Within HSE06, RbAuO2 in C2/m, no. 12 is found to have an average nearest-neighbor distance at the 6-coordinate Rb site of 2.891 Å.